Calculated properties

According to r²SCAN-D4//ωB97X-D3(BJ), gaseous MnCp(CO)(PH3)⁻ (doublet, anion of: carbonyl(cyclopentadienyl)(phosphine)manganese) (remark: the quartet is spin-contaminated, so the true gap may differ much) has an electronic energy difference E(quartet) − E(doublet) of 0.70 eV.